{"formula": "PtNi3", "sg": "Pmmm, No. 47", "xc": "DFT-r2SCAN", "remark": "metallic, and in good metals electrons carry most of the heat", "electronic contribution to the thermal conductivity (WF law, PBEsol, 300 K) [W m-1 K-1]": 200, "Pugh's ratio B/G": 2.42, "speed of sound (longitudinal) [km/s]": 5.17, "shear-wave speed cs [km/s]": 2.67, "average sound velocity [km/s]": 2.99, "Debye temperature θD [K]": 390, "κL,min [W m-1 K-1]": 1.1}
{"formula": "BiPd5Ca2", "sg": "I4mm, No. 107", "xc": "DFT-r2SCAN", "modulus of rigidity (G) [GPa]": 17.7, "modulus of elasticity [GPa]": 49.6, "Poisson's ratio ν": 0.40, "density ρ [g/cc]": 9.00, "bulk modulus −V(∂P/∂V) [GPa]": 79.4, "universal anisotropy factor AU": 0.97}
{"formula": "PuCuBaS3", "sg": "Cmcm, No. 63", "xc": "DFT-r2SCAN", "electron band mass [mₑ]": 4.00}
{"formula": "Bi2ZnK3Cs", "sg": "P63/mmc, No. 194", "xc": "r2SCAN+rVV10 shifted to the HSE06 gap", "calculated absorption threshold measured from the band-gap energy [eV]": 0.54, "lowest photon energy with direct absorption coefficient α_dir ≥ 10 μm⁻¹ [eV]": 1.93, "direct optical absorption coefficient α at λ = 589 nm [per μm]": 16, "η_max of an ideal 0.5 μm thick solar cell (direct transitions only) [%]": 19.0}
{"formula": "Mn2Rb3H9", "sg": "R-3c, No. 167", "xc": "DFT-r2SCAN", "size of the Mn NMR quadrupolar coupling CQ [MHz]": 1.78, "highest NQR transition frequency for Mn [MHz]": 0.535}
{"formula": "Cu3K2RbSb2", "sg": "R-3m, No. 166", "xc": "r2SCAN+rVV10", "volume [Å^3/atom]": 28.1}
{"formula": "Sc2Rh3In", "sg": "P-3m1", "xc": "DFT-r2SCAN", "minimum scandium–rhodium bond distance d_min [Å]": 2.72, "minimum rhodium–indium bond distance d_min [Å]": 2.76}
{"formula": "IrHgIn3", "sg": "Pm-3m", "xc": "DFT-r2SCAN", "E_f [eV/atom]": -0.22}